[DFT-r2SCAN] tetragonal Na3PS4 (space group P-421c), (101) surface, ending in half a plane of Na over Na: surface relaxation Δz of the outer Na atoms (relative to the slab center, outward positive) = -0.53 Å
[DFT-r2SCAN] Ba2Pd5In4 (space group Fmmm, orthorhombic), (111) slab, terminated by half a plane of Pd, with Ba beneath: surface relaxation Δz of the outer Pd atoms (relative to the slab center, outward positive) = -0.37 Å